Calculated properties

| compound | space group | system | functional | remark | result |
|---|---|---|---|---|---|
| Ti3Ta2Ru4Co | #99 | Ti_Ta[0] (site 1 of 2), 40-atom cell, μi = μi(pure element) | PBEsol | - | formation energy -0.92 eV |
| KRbAg2O4 | Amm2 | - | PBEsol | doubtful | hole mass (harmonic mean over directions) 4.242 m_e |
| TiS | #187 | Cu_Ti, 1/18 substitution | r2SCAN | - | lattice constant a 3.279 Å; lattice constant c 3.204 Å; mean distance from the doped site to its 6 nearest neighbours 2.531 Å; change in volume per atom 0.558 % |
| CaAuInGa | C2/m | (100) surface, 15.6 Å film | r2SCAN | - | density of states within about 0.2 eV of the Fermi level 0.329 states/eV per atom |
| BaCaN4 | C2 | neutral Ca vacancy, 24-atom cell | LDA | - | density of states within about 0.4 eV of the Fermi level 0.463 states/eV per atom |
| Y2Ag2ZrTiS8 | #12 | - | HSE06 | - | median energy of the optical transitions 5.301 eV; energy of mixing from YAgZrS4 and YAgTiS4 in the Imma structure 3.740 meV/atom |
| La2NiS | #63 | - | SevenNet-0 (machine-learned potential) | - | formation energy -1.16 eV per atom |
| BaSr4Ca4 | #139 | Ba_Ca[0], 27-atom cell, μi = μi(pure element) | HSE06 | doubtful: it includes the strain energy of another functional's geometry | formation energy 0.15 eV |
| antiperovskite Ca3SnO | #221 | As_Sn, 1/8 substitution | r2SCAN+D3(BJ)-ATM | doubtful | substitution energy -0.41 eV |
| Bi2Sb2SeTe5 | P2/m | - | r2SCAN+D3(BJ) | - | mean electron effective mass 0.11 electron masses |
| Mg2C | Fm-3m | Cl substituting for C, 1 in 16 | r2SCAN | doubtful | substitution energy 1.91 eV |
| Pb2ScBiO6 | R-3 | - | HSE06 | - | formation energy -1.62 eV per atom |